At the DFT-r2SCAN level, Mn at the Σ3 symmetric tilt boundary with (111) boundary plane and [11̄0] tilt axis in fcc Rh (1 solute atom per 0.75 nm²) (remark: this method missed its lab check) shows a segregation energy from a substitutional site in bulk Rh (negative if bound) (most stable site) of -0.07 eV.